Calculated properties

Crystal	Space group	Functional	Result	measured
Rb2NiFeO4	C2	r²SCAN+U	total magnetic moment per atom 0.00 μB per atom	-
CuMoCl4	Cmcm	r²SCAN+U+rVV10	density 3.87 g/cm³; energy above the lowest-energy combination of other phases 57 meV per atom	-
CrO2	C2/m	r²SCAN+U	density 4.75 g/cm³; energy above the lowest-energy combination of other phases 33 meV per atom; Fermi-level density of states 0.15 per eV per atom	CrO2 (rutile, P42/mnm): density 4.89 g/cm³ (X-ray density)
SrCdO2	R-3m	an optimally tuned hybrid (PBE-based, with a spin-orbit correction)	calculated smallest vertical gap minus fundamental gap at the optimally tuned hybrid level 0.47 eV	-
CuFeS2	P-42m	r2SCAN	density 4.13 g/cm³; cohesive energy 4.09 eV/atom	CuFeS2 (chalcopyrite, I-42d): density 4.3 g/cm³
CuAlF5	Pmma	r2SCAN	cell volume per atom 11.1 A^3/atom	-
CaNi3O6	C2/m	r²SCAN+U	maximum local moment m_max 1.65 μ_B; μ_0M_s 0.00 T; energy change from FM to the most stable non-FM ordering -5 meV per magnetic atom	-
HfTa4C5	C2/m	r2SCAN	calculated VBM–CBM gap 0.00 eV	-
C2N2S	Fmm2	r²SCAN+D4	E_f 0.66 eV/atom	-
NaLi2AlF6	Pna21	r2SCAN	total magnetic moment per atom 0.00 μB per atom	-
InGaCm2O6	P21/c	r2SCAN	modulus of rigidity 72 GPa; Young's modulus (Y) 190 GPa	-
Ti2VCl6	C2/m	r²SCAN+U+rVV10	density 2.95 g/cm³; energy above the lowest-energy combination of other phases 1 meV per atom	-
IrTe2	Pa-3	PBE	density 10.62 g/cm³; energy above the lowest-energy combination of other phases 76 meV per atom; cohesive energy 4.26 eV/atom; Fermi-level density of states 0.84 per eV per atom	IrTe2 (P-3m1): density 10.3 g/cm³ (X-ray density)
NaClO2	C2/c	PBE	total magnetic moment per atom 0.00 μB per atom	-
InAl2P3	Cmc21	r²SCANh	total magnetic moment per atom 0.00 μB per atom	-
Na3Mo4O13	Fmm2	r2SCAN	density 4.51 g/cm³; energy above the lowest-energy combination of other phases 60 meV per atom; cohesive energy 5.26 eV/atom; Fermi-level density of states 0.06 per eV per atom	-